{"formula": "Si(100)-(2×1) slab with one H per dimer atom, after 5.1 HCl molecules per nm² are adsorbed", "case": "1.18 nm² supercell", "xc": "r2SCAN+rVV10", "remark": "a rebuilt layer, which a real surface needn't reach; from a provisional projection", "⟨ICOHP⟩ of intact Si–Si back bonds prior to surface modification (lifted surface Si bearing 3 added Cl) [eV]": -5.06, "⟨ICOHP⟩ of intact backbonds to Si after modification (lifted surface Si bound to 3 added Cl) [eV]": -5.65}